Simulation summary

first intermediate of aqueous H2O2-driven oxidation of the In-P bond of In(OH)2(H2O)-PH2, an InP cluster model, 1 further explicit water, etchant at 1 mol/L, multistep oxidation; at this point: with the bond whole and no new group other than water on the metal after the oxidant has split | B3LYP-D4/C-PCM | In-P distance (bond to the leaving group) 2.546 Å